DFT results

compound & system & functional & E$_{ZPE}$ [eV] \\
\hline
gaseous SiH(NHtBu)2⁻ & singlet, anion of: bis(tert-butylamido)hydridosilicon & ωB97X-D3(BJ) & 7.752 \\